Computed values

## CsRbLa2O4 in P-6m2, -1.5% biaxial strain in the (0001) plane
TM results
E_strain: 5.836 meV atom⁻¹
half-trace of the in-plane stress tensor (compression negative): -2.911 GPa

## La2NbVO8 in I-4m2
PBEsol+U results
remark: doubtful
orientationally averaged effective hole mass (harmonic average): 4.445 m_0

## CuGa3P2Se2 in P-4m2
HSE06 hybrid DFT results
remark: doubtful: it includes the strain energy of another functional's geometry
formation enthalpy: -0.56 eV/atom

## L10 platinum manganese
DFT (PBEsol) results
electronic density of states near the Fermi level (within about 0.4 eV): 0.632 states/eV per atom
highest Γ-point phonon frequency of the simulation cell: 236.4 1/cm
maximum local spin moment: 3.497 Bohr magnetons
expt.: ordered moment 4.3 μB (tetragonal, for Mn, 290 K)

## HfZr3Zn2 in P4mm
DFT (PBEsol) results
volume per atom: 19.5 Å3/atom

## In3GaAs3Sb in Pm
DFT (PBEsol) results
lowest zone-centre optic mode frequency (negative when imaginary): 30.98 1/cm

## AgGeSb in P2_13
HSE06 hybrid DFT results
remark: doubtful: this method may have relaxed the cell to another structure than the given one
volume per atom: 23.6 Å3/atom

## AlSiCN in P3m1, +2.4% biaxial strain in the (0001) plane, other dimensions held
DFT-LDA results
computed bandgap energy: 3.46 eV

## In2AlGaB2N6 in P1, at 3 GPa
MACE-MPA-0 (machine-learned potential) results
volume per atom: 11.1 Å3/atom

## NiPtF6 in R-3, +1.5% biaxial strain in the (10-10) plane, other dimensions held
r2SCAN meta-GGA results
lowest zone-centre optic mode frequency (negative when imaginary): 144.1 1/cm

## MnCd3Te4 in P-43m
DFT (PBEsol) results
remark: not the ground state
Hill-averaged Poisson ratio: 0.357
polycrystalline P-wave velocity: 3.242 km/s
v_t (polycrystal): 1.528 km/s
Debye temperature from elastic constants: 159.6 K

## InAlTe2 in Cm
PET-OMat-S (machine-learned potential) results
volume per atom: 33.4 Å3/atom

## RbAgAlF6 in C2
DFT-LDA results
formation enthalpy: -2.71 eV/atom

## Mg2Sc2Ni in I4/mmm, -1% biaxial strain in the (001) plane
MACE-MPA-0 (machine-learned potential) results
volume per atom: 20.3 Å3/atom

## Na2LaTlI6 in R3
r2SCAN meta-GGA results
remark: without LO-TO splitting
highest phonon wavenumber at q = 0 (without LO–TO splitting): 145 1/cm

## NiCuTe in F-43m, -2% biaxial strain in the (001) plane
HISS+SOC results
electronic density of states near the Fermi level (within about 0.2 eV): 0.358 states/eV per atom
average band velocity magnitude at E_F: 8.173 10⁵ m/s
E_strain: 3.099 meV atom⁻¹
half-trace of the in-plane stress tensor (compression negative): -1.539 GPa

## Ag2CuIn in Pmmm
DFT (PBEsol) results
compression modulus: 112 GPa

## LiIrAs2O6 in R3
r2SCAN+rVV10 results
volume per atom: 11.5 Å3/atom

## Cs5CuSbAs in R3m
r2SCAN meta-GGA results
volume per atom: 41.9 Å3/atom

## CdZn3Se3Te in R3m
r2SCAN meta-GGA results
remark: without LO-TO splitting
highest phonon wavenumber at q = 0 (without LO–TO splitting): 234 1/cm

## Zn4Cd2Te5Se in Cm
HSE06 hybrid DFT results
density: 5.552 g/cm³
mean NN distance: 2.642 angstrom
cell parameter a: 21.77 angstrom
unit-cell parameter b: 4.375 angstrom
c: 7.608 angstrom
β (conventional cell): 96.71 °

## Ni3PdCd8 in Pm-3m
MS-PBEl results
volume per atom: 19.8 Å3/atom

## As2S2Se in Pnnm
DFT (PBEsol) results
volume per atom: 21.9 Å3/atom

## Zr2AuAl3 in R-3m
r2SCAN meta-GGA results
electronic density of states near the Fermi level (within about 0.2 eV): 0.668 states/eV per atom
directionally averaged bare plasma frequency: 2.914 eV
in-plane Drude plasma frequency: 2.906 eV
Drude plasma frequency for light polarized along c: 2.929 eV
orientationally averaged ρλ figure of merit: 19.70 10⁻¹⁶ Ω m²
product of resistivity and electron mean free path in the ab plane: 20.16 10⁻¹⁶ Ω m²

## PbSn3Te3Se in Amm2
r2SCAN meta-GGA results
remark: without LO-TO splitting
highest phonon wavenumber at q = 0 (without LO–TO splitting): 134 1/cm

## AgBSe2 in I-42d
DFT-LDA results
remark: doubtful
orientationally averaged effective hole mass (harmonic average): 0.347 m_0

## TaNbMoAl in P4mm
HSE06 hybrid DFT results
formation enthalpy: -0.23 eV/atom

## Mg2ZnCu2O5 in Imm2, on the lattice of Mg2ZnCd2O5
DFT (PBEsol) results
electronic density of states near the Fermi level (within about 0.2 eV): 0.584 states/eV per atom
degree of spin polarisation around E_F: -88.18 %
maximum local spin moment: 0.582 Bohr magnetons

## Pb2CdSnTe4 in R3m
PET-OMat-S (machine-learned potential) results
lowest zone-centre optic mode frequency (negative when imaginary): 22.20 1/cm

## PdSi2 in Fm-3m
WC results
electronic density of states near the Fermi level (within about 0.4 eV): 0.302 states/eV per atom

## In8Bi7P in F-43m
HSE06 hybrid DFT results
remark: doubtful: it includes the strain energy of another functional's geometry
energy of mixing ΔE_mix (reference states: InP and InBi, both in space group F-43m): 36.95 meV atom⁻¹

## SnGeO4 in Cmmm, +3% biaxial strain in the (001) plane, other dimensions held
B1WC results
computed bandgap energy: 2.02 eV